Within rev-vdW-DF2 on r²SCAN+rVV10 geometries, the reaction Si-O + H2O → Si-OH + H-O of one molecule with one Si-O bond in amorphous SiOₓ with x = 1.75 (modelled as Si40O70) (at one 1.63 Å bond picked as typical, with the attacked Si bonded to 4 O, and the leaving O to 2 Si at an angle of 139° to the bond) (remark: the same calculation in r2SCAN+rVV10 missed its lab check on reaction energies; the glass is a bond-switching model; other bonds change too) is found to have an energy change on reaction, starting from the free gas and the gas-free glass (negative when favoured) of 0.75 eV. MoH* + H* → Mo* + H2* on tetragonal MoSi2 (112), Si-terminated surface was studied in optB88-vdW//rev-vdW-DF2 (remark: this method puts whole depositions too far uphill), where its energy of reaction with all species adsorbed separately equals 0.85 eV. loss of one H atom from adsorbed CH3CH to the surface, forming CH2CH* and H*, on Si-terminated NbSi2(10-12) was studied in RPBE//rev-vdW-DF2 (remark: not checked against measurements), where its energy of reaction with all species adsorbed separately equals 0.01 eV. The reaction C4H9S* → C4H8 + SH* at a full inhibitor layer of butanethiol (bound by BuSH → C4H9S* + ½ H2; 6.1 per nm²) on clean Cu(111) (in-plane cell area 1.48 nm²) was studied in optB88-vdW//r²SCAN+rVV10 (remark: r2SCAN+rVV10 missed its lab check on layers' densities and losses), where its ΔE_rxn to the separated products equals 1.48 eV. Within r²SCAN on r²SCAN+rVV10 geometries, the reaction Si-Si + H2O → Si-OH + H-Si of one molecule with one Si-Si bond in a-SiC:H with 42 at.% H (modeled as Si40C44H60) (single representative site, bond length 2.31 Å, nearest neighbors 1 H, 2 C and 1 Si for the attacked Si and 2 C and 2 Si for the leaving Si, whose other bonds lie at 103°, 113° and 114° to the breaking bond) (remark: the same calculation in r2SCAN+rVV10 missed its lab check on reaction energies; the glass is a bond-switching model) is found to have an energy change on reaction, starting from the free gas and the gas-free glass (negative when favoured) of 0.48 eV. The reaction Hf(NO3)4 → Hf(NO3)4* (between the inhibitors) at a full inhibitor layer of (dimethylamino)trimethylsilane (bound by SiMe3(NMe2) → SiC5H14N* + ½ H2; 1.9 per nm²) on clean Ru(0001) (in-plane cell area 1.57 nm²) was studied in r²SCAN+rVV10 (remark: not checked against measurements; other bonds change too; the inhibitors move aside, over an unknown barrier), where its ΔE_rxn (separated reactants → adsorbed products) equals -5.29 eV. Within rev-vdW-DF2, the reaction Ta(N(CH3)2)4(NH)* → Ta(N(CH3)2)4N* + H* on N-terminated ε-TaN(10-11) (remark: this method puts whole depositions too far uphill) is found to have an energy of reaction with all species adsorbed separately of -0.98 eV. Within rev-vdW-DF2, the reaction SiICH2CHCH2* → CH2CHCH2* + SiI* on Ni-terminated δ-Ni2Si(100) (axes b < a < c) (remark: not checked against measurements; a bond is so stretched that an adsorbate may be little more than its pieces) is found to have an energy of reaction with all species adsorbed separately of 0.10 eV. The reaction O-Mo(NtBu)2(NMe2)* + H → O-Mo(NtBu)2* + HNMe2 (ligand's removal by a hydrogen atom; following O-H* + Mo(NtBu)2(NMe2)2 → O-Mo(NtBu)2(NMe2)* + HNMe2; the grafted Mo is bonded to one O of the surface) on alpha-cristobalite SiO2 (101) surface, single silanol coverage 4.9 /nm² (in-plane supercell area 1.63 nm²) was studied in HSE06-D3(BJ)//r²SCAN+rVV10 (remark: not checked against measurements), where its energy change on going from the separated reactants to the separated products equals -0.73 eV, its E(adsorbed products) − E(separated reactants), before desorption equals -2.19 eV and its desorption energy of the gaseous product equals 1.47 eV. Within optB88-vdW//r²SCAN+rVV10, the reaction C5H7O2* + H2 → Hacac + H* at a full inhibitor layer of acetylacetone (enol) (bound by Hacac + OH* → C5H7O2* + H2O; 2.8 per nm²) on Cu2O(100) with 5.6 bridging OH per nm² (a model of copper's native oxide) (1.43 nm² cell) (remark: r2SCAN+rVV10 missed its lab check on layers' densities and losses) is found to have a ΔE_rxn (separated reactants → adsorbed products) of -0.05 eV, a ΔE_r for non-interacting reactants going to non-interacting products of 0.70 eV and a desorption energy of the gaseous by-product of 0.75 eV. Within r²SCAN+rVV10, the etch step *InF + HCl(g) → *InF-Cl + H (on 1 O) (HCl splitting its H-Cl bond) on In2O3(111) (bixbyite, fluorinated, 3.4 bridging F/nm²) (at a site with one In that starts bonded to O at 2.15, O at 2.16, O at 2.20, O at 2.25, O at 2.27 and F at 2.28 Å, 1.78 nm² cell) (remark: not checked against measurements; other bonds change too; the product isn't quite the equation's) is found to have a ΔE (separated reactants → product) of -1.47 eV. Within rev-vdW-DF2//r²SCAN+rVV10, the reaction O-H* + MoOCl4 → O-MoOCl3* + HCl on amorphous WO3 with 4.1 OH per nm² (a model of tungsten's native oxide) (1.46 nm² cell) (remark: not checked against measurements; one patch of a glass that a learned potential made) is found to have a ΔE_rxn (separated reactants → adsorbed products) of -0.43 eV, a ΔE_r for non-interacting reactants going to non-interacting products of -0.29 eV and a desorption energy of the gaseous by-product of 0.14 eV. Within optB88-vdW//rev-vdW-DF2, CCN* → C2* + N* on the Si-terminated tetragonal WSi2(112) surface (remark: not checked against measurements) is found to have an energy of reaction with all species adsorbed separately of 0.30 eV. Within RPBE//rev-vdW-DF2, the surface reaction W(CH3)2(ads) + O(ads) → W(CH2)(CH3)(ads) + OH(ads) on W(110) (remark: this method puts whole depositions too far uphill) is found to have an energy of reaction with all species adsorbed separately of 1.28 eV. loss of one H atom from adsorbed COH to the surface, forming CO* and H*, on Si-terminated CoSi2(111) was studied in RPBE//rev-vdW-DF2 (remark: not checked against measurements), where its energy of reaction with all species adsorbed separately equals -1.45 eV. cyclo[C(CHCH3)CHCHCHCH]* -> cyclo[C(CHCH3)CCHCHCH]* + H* on Si-terminated NiSi2(111) was studied in rev-vdW-DF2 (remark: not checked against measurements), where its energy of reaction with all species adsorbed separately equals 0.54 eV. Within HSE06-D3(BJ)//r²SCAN+rVV10, the etch step (*Ge)2(*GeCl)SiCl → the surface without it + SiCl2(g) (SiCl2 leaving, with its neighbour's Cl; Ge in place of three of the site's Si neighbours) on (2×1)-reconstructed Si(100) carrying one Cl on every dimer atom (1.18 nm² slab cell) (remark: r2SCAN+rVV10 missed its lab check on desorption; for the first to leave a perfect terrace) is found to have a reaction energy including product desorption of 4.53 eV and a product desorption energy of 0.78 eV. Within optB88-vdW//r²SCAN+rVV10, the reaction Co(CO)3(NO) → Co(CO)2(NO)* + CO on amorphous Si3N4 film surface with NH2 and NH site densities of 4.3 and 4.3 nm⁻², respectively (in-plane cell area 1.16 nm²) (remark: not checked against measurements; its edge-sharing tetrahedra may be unusually reactive; one patch of a glass that a learned potential made; the slab has a lower form) is found to have a ΔE_rxn (separated reactants → adsorbed products) of -0.10 eV, a ΔE_r for non-interacting reactants going to non-interacting products of 0.17 eV and a desorption energy of the gaseous by-product of 0.27 eV. PH_ads → H_ads + P_ads on the (211) surface of rhodium was studied in r²SCAN+rVV10//rev-vdW-DF2 (remark: not checked against measurements; the slab's lower magnetic state isn't used), where its energy of reaction with all species adsorbed separately equals -0.54 eV. Within r²SCAN+rVV10//rev-vdW-DF2, SiHF(a) → SiH(a) + F(a) on Si-terminated C54-TiSi2(111) with 17.6 atoms/nm² of predeposited Si (slab cell with a surface area of 1.36 nm²) (remark: not checked against measurements; the surface itself rearranges; the layer rearranges into a lower form than its reference; an adsorbed state may be short-lived; the layer has a lower arrangement that the search missed; the search may have missed a lower arrangement of the layer) is found to have an energy of reaction with all species adsorbed separately of 0.08 eV. the bond-breaking step NH3* → NH2* + hydrogen adatom on molybdenum (110) with a preadsorbed NH density of 12.5 nm⁻² (slab cell with a surface area of 1.12 nm²) was studied in optB88-vdW//rev-vdW-DF2 (remark: not checked against measurements), where its energy of reaction with all species adsorbed separately equals -0.41 eV. the reaction Ni(EtCp)2* → Ni(EtCp)* + (EtCp)* on Ni/Si-terminated NiSi(111) was studied in rev-vdW-DF2 (remark: this method puts whole depositions too far uphill), where its energy of reaction with all species adsorbed separately equals -2.84 eV. Within optB88-vdW//rev-vdW-DF2, ZnCl2(ads) → ZnCl(ads) + Cl(ads) on the Ir(111) surface (remark: this method puts whole depositions too far uphill) is found to have an energy of reaction with all species adsorbed separately of -0.10 eV. Within r²SCAN+rVV10//rev-vdW-DF2, Co(CH2CHCH2)(ads) → Co(CH2CHCH)(ads) + H(ads) on the Co(0001) surface (remark: this method puts whole depositions too far uphill) is found to have an energy of reaction with all species adsorbed separately of -0.25 eV.